[r²SCAN] Ti2ZrMoC4 [R3m], Lu(Zr) center, 1 in 4: substitution energy = 0.76 eV
[vdW-DF2] Ba2Au [I4/mmm], Ba(i)^0 center, 27-atom cell: density of states within about 0.4 eV of the Fermi level = 0.982 states/eV per atom
[r²SCAN+D3(BJ)-ATM] NbO [Pm-3m], S(O) center, 1 in 12: density of states within about 0.4 eV of the Fermi level = 0.380 states/eV per atom
[r²SCAN] Sc2Co3Al [P63/mmc], (10-10) slab, 13.0 Å film (remark: doubtful): work function = 3.52 eV
[GGA-PBEsol] MgNi5P2 [Immm], (0 1 0) slab, 15.9 Å film: work function = 4.17 eV
[MS2] SrSnS2 [Cm], (0 1 0) slab, 5.9 Å film: ionization potential = 3.86 eV
[GGA-PBEsol] Mg2LaZn2, (100) thin film, about 9 Å thick (on the ordered crystal's own axes), with Y for the outermost La: work function = 3.55 eV
[PBEsol+DMFT] Mn2CoAl3 [P4/mmm]: largest lasting moment of a d shell in the paramagnet = 2.505 μB, largest instantaneous moment of a d shell = 2.931 μB